Simulation summary

| Compound | Symmetry | Theory | Energy relative to the I41/amd structure [meV/atom] |
|---|---|---|---|
| yttrium orthovanadate | Cmcm | PET-OMat-S (machine-learned potential) | 67.95 |